First-principles data

monoclinic HfO₂(001) after amination, bearing bridging NH₂ at 3.8 nm⁻² and bridging OH at 3.8 nm⁻², band of the bend of OH bonded to two Hf (the 3rd highest in wavenumber of 3 such; 2 modes per cell) at the reacting site after the step N-H* + MoO2Cl2 → N-MoO2Cl* + HCl, cell area 1.1 nm² / r2SCAN+rVV10 (remark: such values missed their lab check in r2SCAN+rVV10; the product may have lower forms) / intensity-weighted mean harmonic frequency: 874 1/cm / harmonic frequency of the deuterated isotopologue (D replacing H): 637 1/cm
(101) surface of α-cristobalite SiO₂ with 4.9 Q³ silanols/nm², loss peak (mostly the umbrella of CH3 bonded to Si) in the infrared difference spectrum (after less before, reacting groups only, field normal to the surface, 20 cm-1 line width) of the step O-SiMe3* + SiCl4 → O-SiCl3* + SiMe3Cl (earlier: SiMe3(NMe2) binds at O-H and loses NMe2 as HNMe2), cell area 1.6 nm² / r2SCAN+rVV10 (remark: such values missed their lab check in r2SCAN+rVV10; the product may have lower forms) / wave number (harmonic): 1275 1/cm